Simulation summary

Formula	Symmetry	Case	Method	Result
Ni0.875Zn0.125TiO3	R-3	random alloy	r2SCAN+U	mixing energy 0.3 meV/atom; interaction parameter 0.013 eV per shared site; net spin moment 0.00 μB/atom
V0.5Cr1.5WO6	P42/mnm	disordered solid solution	r2SCAN+U	mixing energy -0.3 meV/atom; interaction parameter -0.006 eV per shared site; net spin moment 0.00 μB/atom
CuAl0.75Fe0.25S2	I-42d	disordered solid solution	r2SCAN	mixing energy 5.9 meV/atom; interaction parameter 0.125 eV per shared site; net spin moment 0.00 μB/atom
Ru0.75Co0.25Si	P213	disordered solid solution	r2SCAN	mixing energy 19.8 meV/atom; interaction parameter 0.211 eV per shared site; net spin moment 0.13 μB/atom; volume above Vegard's law 1.4 %
Zn0.25Mn0.75Se	F-43m	disordered solid solution	r2SCAN	mixing energy 7.7 meV/atom; interaction parameter 0.082 eV per shared site; net spin moment 0.00 μB/atom; volume above Vegard's law 0.2 %
Ir0.25Ti0.75O2	P42/mnm	random alloy	r2SCAN	mixing energy 32.9 meV/atom; interaction parameter 0.527 eV per shared site; net spin moment 0.02 μB/atom
Ge0.75Ir0.25O2	P42/mnm	disordered solid solution	r2SCAN	mixing energy 35.6 meV/atom; interaction parameter 0.570 eV per shared site; net spin moment 0.05 μB/atom